DFT results

According to DFT-PBEsol, Sb substituting for Pd in delafossite PdCoO2 [R-3m] (1 in 7) has a density of states within about 0.4 eV of the Fermi energy of 0.338 states/eV per atom.
According to r²SCAN+SOC, a Zr-for-Y substitution in CuMg3RhY3Zn [#143] (1 out of 9) has a density of states within about 0.4 eV of the Fermi energy of 0.738 states/eV per atom.